According to r²SCAN with semicore states, a Ga atom (bonded to 5 O at 1.83 to 2.08 Å) in amorphous In-Ga-Zn-O (In:Ga:Zn = 3:2:1) (non-defective cell, melt-quench realization 5) (remark: such values missed their lab check; a learned potential made the glass) has a quadrupole interaction constant C_Q of the ⁷¹Ga nucleus of -30.6 MHz.

According to rev-vdW-DF2 on r²SCAN+rVV10 geometries, the reaction Hf-O + H2 → Hf-H + H-O of one molecule with one Hf-O bond in amorphous Hf2Si2O5N2 network (local environment of one bond selected as typical: 2.33 Å long, 5 O and 2 N on the attacked Hf, 1 Si and 2 Hf on the outgoing O, whose other bonds lie at 87° and 108° to it) (remark: not checked against measurements; a learned potential made the glass; the search is unsure in glasses with a metal) has an insertion energy of the intact molecule from the gas phase to a site beside the bond in the empty glass of 0.46 eV.

At the GGA-PBEsol level, the band of the Si-N stretch of NH2 bonded to Si (3 modes per cell) at the reacting site before the step N-H* + Ru(EtCp)(dmpd) → N-Ru(EtCp)* + Hdmpd (dmpd = 2,4-dimethylpentadienyl) on β-Si3N4(0001) functionalized with NH2 at 6.0/nm² and NH at 6.0/nm² (supercell cross-section 1.5 nm²) (remark: such values missed their lab check in r2SCAN+rVV10) shows an intensity-weighted mean harmonic frequency of 826 cm-1.

According to r²SCAN, Cu in place of Si at the coincidence heterointerface of tetragonal MoSi2(110) and pure Ti(0001) (A = 0.71 nm² per solute, coincidence lattice of 4:9 surface meshes, azimuthal rotation 0.1°, Ti strained by 2.8% and 2.5%) (remark: not checked against measurements; an idealized interface, with no sites tried inside the Ti; a lower structure may exist; a lower, rearranged form isn't counted; the conductor would break within itself first) has an energy to segregate from a substitutional site in bulk MoSi2 to the Ti fracture surface (negative if bound) of 0.25 eV.

At the r²SCAN+rVV10 level, one H2 molecule in amorphous LaAlO3 (at one cell's bottleneck, in a ring of 1 Al, 3 La and 4 O atoms, centred 1.83 Å from the nearest atom of the undisturbed glass, closest contact H to O 1.89 Å) (remark: a learned potential made the glass; for the intact gas, which may also react with the glass; a lower path may be missing) shows a length of the activated jump of 4.3 angstrom, a maximum displacement of any glass atom between the initial and final states of the hop of 0.1 angstrom, a saddle-point energy of that single hop relative to its higher-energy endpoint (lower-precision settings) of 0.99 eV and a single-hop migration barrier from the deeper site (coarser settings) of 1.34 eV.

According to optB88-vdW//rev-vdW-DF2, CH4(ads) on Al3Ti(110) (Al-term., 8.6 CH3/nm² preadsorbed) (cell cross-section 1.4 nm^2) (remark: the same calculation in rev-vdW-DF2 missed its lab check on clean surfaces; the surface itself rearranges; the layer rearranges into a lower form than its reference; an adsorbed state may be short-lived; the layer has a lower arrangement that the search missed; the layer is metastable) has a chemisorption or physisorption energy (negative if bound) of -0.19 eV and a change in E_ads with respect to the pristine surface (positive = less strongly bound) of -0.03 eV.

According to rev-vdW-DF2, the band of the antisymmetric C-H stretch of CH3 bonded to C (12 modes per cell) at the reacting site after the step Si-H* + Hf(NEt2)4 → Si-Hf(NEt2)3* + HNEt2 on H/Si(100)-(2×1) at 1 ML coverage (one H on each dimerized Si) (supercell cross-section 1.2 nm²) (remark: the product may have lower forms) has a mean bond length ⟨r⟩ of the stretching bonds of 1.102 angstrom.

At the HISS level, interstitial H in amorphous In-Hf oxide (In:Hf = 5:1) (155-atom sample no. 4, Fermi level at the conduction band minimum, against ½H2) (remark: a learned potential made the glass; not checked against measurements; includes a lasting rearrangement of the glass) shows a defect formation energy at the lowest-energy site (q = -1, OH beside two trapped electrons) of -0.97 eV.

According to ωB97X-D3(BJ), an intermediate of the gas-phase ligand exchange Rh(CH3)F5 + Al(CH3)3 → Rh(CH3)2F4 + Al(CH3)2F (quartet, whose only reacting bonds are the old Al-C and the new Al-F, off the path) has an Al-F internuclear distance for the bond formed in going from reactants to products of 1.67 angstrom and a MBO of the Al–F bond that forms in the reaction of 1.04.

At the ωB97M-V/SMD//B3LYP-D4 level, the second intermediate in the aqueous cleavage of the Si-N bond of Si(OH)3-NHSi(OH)3 (a cluster model of silicon nitride) by OH⁻ with N(CH3)4⁺ (3 further explicit waters, etchant at 1 mol/L, its parts already together, associative path; at this point: adduct) shows a Wiberg bond order (WBO) of the silicon–nitrogen bond to the leaving group of 0.37, an IAO atomic charge at the Si centre of 1.85 e and an IAO charge on the leaving N of -0.96 e.

According to PBEsol ΔSCF on HSE06 geometries, an O atom (bonded to 2 Si at 1.63 to 1.65 Å with an angle of 168°; 2.9 Å from the defect's centre; 1.3 Å into the amorphous SiO2 from the interface) at a regular Si-Si bond with added N (charge 0; spin moment 1 μB; 1.2 Å into the Si from the interface) in a stack of nitrided Si(001)/SiO2 stack (remark: atoms' shifts narrowly missed their lab check; one small model of the interface) has an O 1s initial-state shift referenced to the same atom without the defect of -0.16 eV and a contribution of final-state screening to the oxygen 1s XPS shift compared with the same atom without the defect of -0.09 eV.

At the HSE06 on r²SCAN geometries level, a Zn atom (bonded to 4 O; 2.72 Å from the defect) at an O vacancy with one H 3.7 Å away (charge -1; as H on metal; the missing O was bonded to 1 In, 1 Ga and 2 Zn; the metals nearest to the vacant site are Ga at 1.2 Å, Ga at 1.7 Å, Ga at 2.8 Å, Zn at 3.0 Å and In at 3.3 Å) in amorphous phase of InGaZnO4 (3 K/ps quench) (remark: such values missed their lab check; a learned potential made the glass; it may ionize in a larger cell; metals trap two of the electrons, and in HSE06 such forms are almost never as stable as charge +1; the sign means little, as η is near 1) shows a zinc-67 quadrupolar coupling C_Q of 20.1 MHz.

At the r²SCAN level, a B-for-P substitution (BP) in indium monophosphide (InP) (uncharged, 2 unpaired e⁻) (remark: rough, as its electronic state depends on the k-points; sensitive to a small gap between the defect's levels) shows a radial force constant of the shortest B–In pair of 7.7 eV/Å² and a k_stretch(B–In) for the 2nd–4th closest In atoms to B of 3.0 eV/Å².

At the r²SCAN level, the Cu(111)/bcc Ta(110) CSL heterointerface containing Sb (A = 0.78 nm² per solute, coincidence lattice of 14:10 surface meshes, azimuthal rotation 10.2°, Ta strained by 3.1% and -2.7%) (remark: not checked against measurements; an idealized interface, with no sites tried inside the Ta; the conductor would break within itself first) shows a fracture-surface segregation energy of a solute in Cu, from a bulk substitutional site to the Cu fracture surface, negative if bound of -1.92 eV.

At the HSE06 on r²SCAN geometries level, an In atom (bonded to 5 O; 2.70 Å from the defect) at interstitial H (charge +1; as a hydroxyl; nearest metals Zn at 2.5 Å, Zn at 2.5 Å, In at 2.7 Å, In at 2.7 Å and In at 2.7 Å) in amorphous In-Ga-Zn-O (In:Ga:Zn = 1:1:2) (remark: such values missed their lab check, which had only other elements; a learned potential made the glass; includes a lasting rearrangement of the glass) shows a ¹¹⁵In nuclear quadrupole coupling constant (C_Q) of -273 MHz.

At the rev-vdW-DF2 level, the reaction CH3CH2I* → CH3CHI* + H* on Ru(0001) precovered with 11.8 F per nm² (1.02 nm² cell) (remark: not checked against measurements) shows a ΔE of reaction with adsorbates at infinite separation of 1.47 eV.

According to RPBE on r²SCAN+rVV10 geometries, wurtzite Al0.86B0.14N(0001) sandwiched between short-circuited Mo-terminated MoN(0001) electrodes (film of 8 cation planes, ordered alloy, rarer cation arranged in zigzag chains, MoN in the NiAs structure strained in-plane to the film, one polarization domain) (remark: not checked against measurements; the electrode is strained by up to 6.4%; an interface reacted) has an electric field across the film thickness (negative when opposing the polarisation) of 1.1 MV/cm.

According to optB88-vdW//rev-vdW-DF2, CH3CHCH2 on CO/Ir(211) at a precoverage of 7.3 CO/nm² (cell cross-section 1.09 nm^2) (remark: the same calculation in rev-vdW-DF2 missed its lab check on clean surfaces; the layer rearranges into a higher form than its reference, and a lower one may exist; the layer has a lower arrangement that the search missed) has a chemisorption or physisorption energy (negative if bound) of -1.49 eV and a change in E_ads with respect to the pristine surface (positive = less strongly bound) of 0.47 eV.

According to ωB97M-V/SMD//B3LYP-D4, the SiON wet-etch step in which H2F3⁻ cleaves the Si-N bond of the model cluster Si(OSiH3)2(NH2)-NHSiH3 in water (extra explicit waters: 3, etchant: 1 M, mechanism: associative) (remark: this method missed its lab check) has a G(TS4) − G(separated reactants) for Si-N cleavage at 25 °C of -43.5 kJ/mol and a Gibbs free energy change from the separated reactants to the product complex at 25 °C of -107.3 kJ/mol.

At the optB88-vdW//rev-vdW-DF2 level, the CH3CH(CH3)NH* → CH3CH(CH3)N* + H* step on a θ-CuAl2(101) slab with mixed Al/Cu termination (remark: the same calculation in rev-vdW-DF2 missed its lab check) shows an activation energy from the adsorbed reactant of 1.38 eV.

At the r²SCAN level, cleavage on the (10-10) plane of InN (P63mc) (wurtzite structure, cut between atomic planes 2.05 Å apart, with In and N outermost on both sides) shows an unrelaxed E_sep (opening δ = 0.15 Å) of 0.133 J/m2, an unrelaxed E_sep (opening δ = 0.3 Å) of 0.431 J/m2, an unrelaxed E_sep (opening δ = 0.45 Å) of 0.796 J/m2, an unrelaxed E_sep (opening δ = 0.6 Å) of 1.169 J/m2, an unrelaxed E_sep (opening δ = 0.8 Å) of 1.633 J/m2 and an unrelaxed E_sep (opening δ = 1.05 Å) of 2.117 J/m2.

At the DD-PBE0 on HSE06 geometries level, a Ru-for-Zr substitution (RuZr) in monoclinic zirconium(IV) oxide (charge +2, spin 1, about C1 symmetry, nucleus: Zr with 7 O at 2.04 to 2.27 Å, 3.45 Å from the atom with the most spin) (remark: hardly checked against measurements for such a metal; the ground state is unsure; the isotropic part is numerically unsure by about 3 MHz; the isotropic part lacks core polarization) shows an isotropic ⁹¹Zr HFCC of -5.09 MHz.

At the GGA-PBEsol level, perovskite BaTiO3 with 1 Y for Ti and 1 interstitial H in 8 formula units (lowest arrangement found, stress-free, space group P1, pseudocubic axes a ≤ b ≤ c) (remark: not checked against measurements; includes local shifts around the defects) shows an average a-axis polar displacement of titanium atoms of 0.006 angstrom, a mean polar displacement Δ_Ti along b of 0.108 angstrom and an average polar shift of Ti in the c direction of 0.175 angstrom.

At the RPBE//r²SCAN+rVV10 level, the reaction CuI* → Cu vacancy + CuI(g) at a top Cu atom (originally bonded to 3 Cl) on CuCl(110) (1.60 nm² cell) (remark: not checked against measurements; the whole slab distorted, so it may not be the real surface) shows an etch product desorption energy of 1.63 eV.

According to GGA-PBEsol, F solute atom in the Σ7 (321)/[-111] symmetric tilt GB in face-centred cubic Cu (area per solute atom of 0.96 nm²) (remark: the same calculation in r2SCAN missed its lab check) has an E_seg,min (from a bulk Cu substitutional site, negative if bound) of -1.00 eV.

According to r²SCAN + T-matrix and Boltzmann transport, C in an interstitial position (C_{i}) in corundum (aluminum(III) oxide) (q = -2, defect density 1×10²⁰ cm⁻³, without phonon-carrier scattering, orientational average) (remark: this method missed its lab check on dopants that give free carriers; the defect's scattering is probably a little low) has a LTC at 300 K with a 20 nm boundary MFP of 10.3 W/(m·K), a LTC at 300 K with a 100 nm boundary MFP of 15.7 W/(m·K) and a LTC at 300 K with a 1000 nm boundary MFP of 22.6 W/(m·K).

At the LAK on r²SCAN geometries level, a Ga atom (neighbours O at 1.78, 1.83, 1.84 and 1.96 Å; nearest metal Ga at 2.79 Å; 3.25 Å from the defect) at an O vacancy (charge +2; the missing O was bonded to 3 Ga; nearest metals Ga at 1.9 Å, Ga at 2.1 Å, Ga at 2.4 Å, Ga at 3.3 Å and Ga at 3.3 Å) in amorphous In-Ga-Zn-O (In:Ga:Zn = 1:3:2) (remark: such values missed their lab check; a learned potential made the glass; includes a lasting rearrangement of the glass) shows a quadrupole interaction constant C_Q of the ⁷¹Ga nucleus of 31.1 MHz and a quadrupolar asymmetry of 0.53.

At the rev-vdW-DF2 level, the elementary step CH3CH2I* → CH2CH2I* + H* on Rh(111) precovered with 1.9 cyclopentadienyl groups per nm² (cell cross-section 1.57 nm^2) (remark: not checked against measurements; an adsorbed state may be short-lived) shows a ΔE of reaction with adsorbates at infinite separation of 0.13 eV.

According to HSE, a Ba-for-Ga substitution (BaGa) in Al3GaP4 (P-43m, #215) (chemically ordered alloy) (remark: not checked against measurements) has a (0/+) CTL above the VBM of 0.44 eV, a (0/+) CTL below the CBM of 1.87 eV, a (−/0) CTL above the VBM of 0.94 eV and a (−/0) CTL below the CBM of 1.36 eV.

According to LDA on PBEsol geometries, randomly placed Cl atoms on Si sites in ZrSi2 (Cmcm) (5.9 per 100 lattice sites, or 9% of the Si sites) has a Fermi-level DOS per atom of 0.33 states/(eV atom).

At the rev-vdW-DF2//r²SCAN+rVV10 level, the etch step SF6(g) → 2 F (each on 1 Ni) + SF4 (on 1 Ni), where the SF4 is held only through its F, with no bond from its S to the surface (SF6 breaking its S-F bond) on pristine NiO(100) surface (1.38 nm^2 surface supercell) (remark: not checked against measurements; a barrierless path may exist; a spin crossing wasn't calculated; a structure isn't fully relaxed; its electronic state is in doubt; no Hubbard U) shows an E(TS) − E(adsorbed state) of -0.06 eV, an apparent activation barrier relative to the separated reactants of -0.27 eV, a barrier height for the reverse reaction of 1.98 eV and an overall barrier (largest rise from any state to a later one) of 0.00 eV.

At the r²SCAN level, an O atom (bonded to 1 Ga and 2 Zn; 2.87 Å from the defect) at an O vacancy (charge +2; the missing O was bonded to 4 Zn; nearest metals Zn at 2.1 Å, Zn at 2.4 Å, Zn at 2.6 Å, Zn at 3.0 Å and Ga at 3.2 Å) in amorphous Ga-Zn oxide (Ga:Zn = 1:5) (remark: such values missed their lab check; a learned potential made the glass; includes a lasting rearrangement of the glass) shows a ¹⁷O quadrupole coupling C_Q (eQV_zz/h) of 4.32 MHz and a quadrupolar asymmetry of 0.24.